DFT results

We ran r2SCAN+rVV10 on a free-standing (11-20) film of 10 cation layers cut from wurtzite (P63mc) AlN (at +2% biaxial strain, bare) (remark: not checked against measurements) and found that its in-plane normal stress of the equally strained bulk along the 5.07 Å lattice vector (positive in tension) is 8.53 GPa, its transverse in-plane stress in an equally strained bulk crystal (⊥ to the cell's 5.07 Å side, tension taken as positive) is 8.62 GPa, its magnitude of σ_xy in the identically strained bulk (x along the 5.07 Å cell edge, y in-plane) is 0.00 GPa, its surface stress f_xx (x along the 5.07 Å cell edge, tensile > 0) is -1.46 N/m, its τ_⊥ (surface stress normal to the 5.07 Å cell edge, tension positive) is -1.68 N/m and its shear surface stress along the 5.07 Å cell edge (absolute value) is 0.00 N/m.